DFT (PBEsol) run on Pd4CuIn (010) (C2/m), 7.6 Å thick film (remark: doubtful) finished: D(E) averaged from about 0.2 eV below to about 0.2 eV above EF = 0.638 states/eV per atom
r2SCAN meta-GGA run on RbTlAu2I4 (010) (I222), 4.3 Å thick film finished: surface formation energy = 0.12 J/m^2
HSE06 hybrid DFT run on In3Se4 (Fd-3m) finished: D(E) averaged from about 0.4 eV below to about 0.4 eV above EF = 0.290 states/eV per atom
HSE03 run on BeZnS2, film with its surfaces parallel to the (11-20) planes, parent-cubic {110} orientation, with a thickness of about 7 Å finished: ionization energy = 6.86 eV
r2SCAN meta-GGA run on CuNi3Al6 (Amm2) finished: E_form = -0.43 eV/atom
rVV10 run on WSnS2Te2 (Cm), atomically thin sheet, 3-layer (remark: doubtful) finished: cleavage energy = 0.49 J/m^2
HSE06 hybrid DFT run on rock-salt TiN (Fm-3m), Lu substituting for Ti, 1 in 16 finished: substitution energy = 0.84 eV
r2SCAN meta-GGA run on Mg5NiZn4 (110) (P4/mmm), 6.7 Å thick film (remark: doubtful: the cells may differ in a second way, such as a distortion that only some of them made, so their differences needn't come from the stated change) finished: slab thickness between the outermost nuclei = 4.786 Å, minimum interatomic distance = 2.502 Å
DFT-LDA run on Hf4IrAu (110) (P4/mmm), 4.6 Å thick film (remark: doubtful: it includes the strain energy of another functional's geometry) finished: surface formation energy = 2.28 J/m^2
r2SCAN meta-GGA run on Ti3Se4 (P63/m) finished: lattice parameter a = 9.891 Å, c-axis lattice parameter = 3.582 Å
r2SCAN meta-GGA run on Sn2Si5Ge7 (P1), As substituting for Ge (site 2 of 7), 1 in 14 (remark: doubtful) finished: substitution energy = 0.41 eV
SevenNet-l3i5 (machine-learned potential) run on LaMnSbO6 (11-20) (P312), 10.2 Å thick film finished: surface formation energy = 1.05 J/m^2
r2SCAN meta-GGA run on GeSi7 (P1), P substituting for Si (site 6 of 14), 1 in 28 finished: lattice parameter a = 3.868 Å, b lattice parameter = 8.623 Å, c-axis lattice parameter = 10.19 Å, mean dopant–neighbour distance over the 4 closest atoms = 2.361 Å, relative change in mean atomic volume = -0.726 %
rVV10 run on Ba2Cu2O3 (100) (C2/m), 12.9 Å thick film finished: ionization energy = 3.52 eV
r2SCAN meta-GGA run on ScAsS (P4/nmm), neutral vacancy on the Sc sublattice (V(Sc)), 48-atom supercell, referenced to the pure elements (remark: doubtful) finished: E_f = 6.62 eV
r2SCAN+D3(BJ)+SOC run on Zr3NbGa2C2 (P3m1) (remark: doubtful: it includes the strain energy of another functional's geometry) finished: E_form = -0.81 eV/atom